formula & symmetry & case & theory & result \\
\hline
ordered Hf0.5Ti0.5N & P-6m2 & neutral vacant hafnium site (Va_Hf), 36-atom cell, chemical potentials of the pure elements & PBEsol & formation enthalpy 3.90 eV \\
Hf2ZrS3Se3 & P3m1 & neutral selenium antisite on the hafnium site (Se_Hf) (next to 3 S and 3 Se), 36-atom host supercell & rev-vdW-DF2 & mean radial displacement of the defect's first coordination shell (positive outward) 0.023 Å; maximum host-atom displacement Δr_max 0.141 Å \\
ordered In0.5Ga0.5Se & P-3m1 & two-dimensional crystal, 1 monolayer & PBE+D3(BJ) & heat of formation -0.43 eV atom⁻¹ \\
Pb3ZrTi2O9 & P4mm & Ga substituting for Pb (site 1 of 3), 1 in 6 & PBEsol & lattice constant a 3.920 Å; unit-cell edge length c 12.89 Å; average distance from the impurity site to the 4 nearest atoms 2.100 Å; ΔV_atom/V_atom 0.670 % \\